{"compound": "substitutional Ni on the Ru site at the Σ5(310)[001] symmetric tilt grain boundary of CsCl-type RuAl", "system": "1.18 at/nm² of solute", "method": "r²SCAN", "remark": "the solute's site lies off the boundary plane", "min. Ni-Al interatomic distance, d_min [Å]": 2.55, "min. Ni-Ru interatomic distance, d_min [Å]": 2.94, "Bader charge of the Ni solute [e]": -0.99, "GB expansion along the plane normal, referenced to the clean GB [Å]": 0.00}